Calculations on a Ga atom (bonded to 4 O; 3.89 Å from the defect) at an O vacancy holding one H (charge +1; as H on metal; the missing O was bonded to 3 In and 1 Ga; nearest metals Ga at 1.9 Å, In at 2.3 Å, In at 2.6 Å, In at 2.7 Å and Ga at 3.6 Å) in amorphous oxide of In and Ga in the atomic ratio 1:1 with LAK on r2SCAN geometries (remark: such values missed their lab check; a learned potential made the glass) yield a quadrupole coupling C_Q of ⁷¹Ga of 19.9 MHz. With LAK on r2SCAN geometries, we obtain for a Ga atom (bonded to 4 O; 3.60 Å from the defect) at interstitial H (charge -1; as a hydroxyl; nearest metals Zn at 2.3 Å, Zn at 2.4 Å, In at 2.4 Å, Zn at 2.5 Å and Ga at 3.3 Å) in amorphous In-Ga-Zn oxide (In:Ga:Zn = 2:1:2) (remark: such values missed their lab check; a learned potential made the glass; it may ionize in a larger cell; metals trap two of the electrons, and in HSE06 such forms are almost never as stable as charge +1; the sign means little, as η is near 1) a quadrupole coupling C_Q of ⁷¹Ga of -8.3 MHz. With HSE06 on r2SCAN geometries, we obtain for a Ga atom (bonded to 4 O; 3.00 Å from the defect) at an O vacancy holding one H (charge -1; as H on metal; the missing O was bonded to 1 In, 1 Ga and 1 Zn; nearest metals Zn at 1.7 Å, Ga at 1.9 Å, In at 2.6 Å, Ga at 3.0 Å and Ga at 3.4 Å) in amorphous oxide with a metal composition of In:Ga:Zn = 1:2:1 (remark: such values missed their lab check; a learned potential made the glass; it may ionize in a larger cell; metals trap two of the electrons, and in HSE06 such forms are almost never as stable as charge +1) a quadrupole coupling C_Q of ⁷¹Ga of -20.0 MHz. With r2SCAN with semicore states, we obtain for a Ga atom (bonded to 5 O at 1.85 to 2.03 Å) in amorphous In-Ga-Zn oxide (In:Ga:Zn = 1:3:6) (defect-free, quenched sample 5) (remark: such values missed their lab check; a learned potential made the glass) a quadrupole coupling C_Q of ⁷¹Ga of 17.1 MHz. Calculations on a Ga atom (bonded to 4 O at 1.83 to 1.87 Å) (the lower in coupling of 2 such) in amorphous oxide of In and Ga in the atomic ratio 1:2 (no defects, quench #7) with LAK on r2SCAN geometries (remark: such values missed their lab check; a learned potential made the glass) yield a quadrupole coupling C_Q of ⁷¹Ga of 10.5 MHz. With DFT (r2SCAN), we obtain for a Ga atom (neighbours O at 1.83, 1.84 and 1.89 Å; H at 1.55 Å; nearest metal Ga at 2.88 Å; 1.55 Å from the defect) at interstitial H (charge -1; as H on metal; nearest metals Ga at 1.5 Å, Ga at 2.5 Å, Ga at 2.8 Å, Ga at 3.0 Å and Ga at 3.1 Å) in amorphous oxide of Ga and Zn in the atomic ratio 2:1 (remark: such values missed their lab check; a learned potential made the glass; usually not the lowest form at this charge; the sign means little, as η is near 1) a quadrupole coupling C_Q of ⁷¹Ga of -15.5 MHz and a field-gradient asymmetry η of 0.99. With DFT (r2SCAN), we obtain for a Ga atom (bonded to 5 O; to 4 O without the defect; 2.47 Å from the defect) at interstitial H (charge +1; as a hydroxyl; nearest metals Ga at 2.4 Å, Ga at 2.5 Å, Ga at 2.9 Å, Ga at 2.9 Å and In at 3.4 Å) in amorphous oxide with a metal composition of In:Ga:Zn = 2:3:1 (remark: such values missed their lab check; a learned potential made the glass) a quadrupole coupling C_Q of ⁷¹Ga of 10.5 MHz and a field-gradient asymmetry η of 0.14. With r2SCAN with semicore states, we obtain for a Ga atom (bonded to 4 O at 1.83 to 1.89 Å) (the higher in coupling of 2 such) in amorphous In-Ga-Zn oxide (In:Ga:Zn = 1:4:1) (defect-free, quenched sample 4) (remark: such values missed their lab check; a learned potential made the glass) a quadrupole coupling C_Q of ⁷¹Ga of 17.1 MHz. With LAK on r2SCAN geometries, we obtain for a Ga atom (bonded to 5 O at 1.87 to 1.98 Å) in amorphous oxide of Ga and Zn in the atomic ratio 5:1 (no defects, quench #7) (remark: such values missed their lab check; a learned potential made the glass) a quadrupole coupling C_Q of ⁷¹Ga of 13.9 MHz. Calculations on a Ga atom (bonded to 4 O at 1.80 to 1.88 Å) (the higher in coupling of 2 such) in amorphous oxide of In and Ga in the atomic ratio 1:5 (no defects, quench #3) with LAK on r2SCAN geometries (remark: such values missed their lab check; a learned potential made the glass) yield a quadrupole coupling C_Q of ⁷¹Ga of 17.6 MHz. With r2SCAN with semicore states, we obtain for a Ga atom (bonded to 4 O at 1.81 to 1.92 Å) in amorphous Ga-Zn oxide (Ga:Zn = 1:1) (defect-free, quenched sample 5) (remark: such values missed their lab check; a learned potential made the glass) a quadrupole coupling C_Q of ⁷¹Ga of -25.5 MHz. Calculations on a Ga atom (bonded to 4 O; 3.57 Å from the defect) at interstitial H (charge -1; as a hydroxyl; nearest metals Ga at 2.4 Å, Ga at 2.5 Å, Ga at 2.7 Å, Ga at 3.3 Å and Ga at 3.3 Å) in amorphous Ga2O3 with LAK on r2SCAN geometries (remark: such values missed their lab check; a learned potential made the glass; metals trap two of the electrons; includes a lasting rearrangement of the glass) yield a quadrupole coupling C_Q of ⁷¹Ga of -13.4 MHz. Calculations on a Ga atom (bonded to 4 O; 3.61 Å from the defect) at an O vacancy (charge 0; the missing O was bonded to 1 In and 2 Zn; nearest metals Zn at 1.9 Å, Zn at 2.0 Å, Ga at 2.7 Å, In at 2.7 Å and Zn at 3.5 Å) in amorphous oxide with a metal composition of In:Ga:Zn = 1:1:2 with DFT (r2SCAN) (remark: such values missed their lab check; a learned potential made the glass) yield a quadrupole coupling C_Q of ⁷¹Ga of 9.7 MHz and a field-gradient asymmetry η of 0.78. Calculations on a Ga atom (bonded to 4 O; 3.94 Å from the defect) at an O vacancy holding one H (charge +1; as H on metal; the missing O was bonded to 2 In and 1 Ga; nearest metals In at 1.9 Å, In at 2.1 Å, Ga at 2.8 Å, Zn at 3.3 Å and Ga at 3.4 Å) in amorphous oxide with a metal composition of In:Ga:Zn = 1:3:2 with HSE06 on r2SCAN geometries (remark: such values missed their lab check; a learned potential made the glass) yield a quadrupole coupling C_Q of ⁷¹Ga of 17.4 MHz. Calculations on a Ga atom (with a share of the trapped electrons; neighbours O at 1.84, 1.89 and 1.96 Å; nearest metal Zn at 2.52 Å; 1.59 Å from the defect) at an O vacancy holding one H (charge -1; as H on metal; the missing O was bonded to 1 Ga and 2 Zn; nearest metals Zn at 1.4 Å, Ga at 1.6 Å, Zn at 2.3 Å, Zn at 3.2 Å and Zn at 3.3 Å) in amorphous Ga-Zn oxide (Ga:Zn = 1:2) with DFT (r2SCAN) (remark: such values missed their lab check; a learned potential made the glass; metals trap two of the electrons, and in HSE06 such forms are almost never as stable as charge +1) yield a quadrupole coupling C_Q of ⁷¹Ga of -22.1 MHz and a field-gradient asymmetry η of 0.79. Calculations on a Ga atom (bonded to 4 O; 3.08 Å from the defect) at an O vacancy (charge +2; the missing O was bonded to 1 Ga and 3 Zn; nearest metals Zn at 2.3 Å, Zn at 2.4 Å, Zn at 2.5 Å, Ga at 3.1 Å and Zn at 3.4 Å) in amorphous oxide of Ga and Zn in the atomic ratio 1:5 with HSE06 on r2SCAN geometries (remark: such values missed their lab check; a learned potential made the glass; includes a lasting rearrangement of the glass) yield a quadrupole coupling C_Q of ⁷¹Ga of 24.5 MHz. Calculations on a Ga atom (bonded to 4 O at 1.82 to 1.92 Å) in amorphous oxide of In and Ga in the atomic ratio 2:1 (no defects, quench #7) with r2SCAN with semicore states (remark: such values missed their lab check; a learned potential made the glass) yield a quadrupole coupling C_Q of ⁷¹Ga of 24.0 MHz.